Calculated properties

gaseous BiO, name: bismuth monoxide by binary-encounter-Bethe (BEB) theory on Hartree-Fock orbitals with an ωB97M-V threshold (remark: this method missed its lab check) => peak total electron-impact ionisation cross-section 6.07 Å²
gaseous MgCp(NEt2), name: (cyclopentadienyl)(diethylamido)magnesium by binary-encounter-Bethe (BEB) theory on Hartree-Fock orbitals with an ωB97M-V threshold (remark: this method missed its lab check) => peak total electron-impact ionisation cross-section 26.7 Å²